Computed values

tetragonal Li2MgH4 in P4_122 by Boltzmann transport with scattering in proportion to the density of states (r2SCAN's bands fitted to HSE06's, with spin-orbit coupling) → thermopower at 600 K for electron doping of 10²¹ cm⁻³ in the DOS scattering model -51 μV/K, thermoelectric power for 10²¹ holes/cm³ at 600 K assuming a relaxation time inversely proportional to the density of states 24 μV/K
trigonal LaThTaO6 in P321 by r2SCAN → mass density 8.13 g cm⁻³, energy above the lowest-energy combination of other phases 45 meV atom⁻¹, cohesive energy 7.57 eV/atom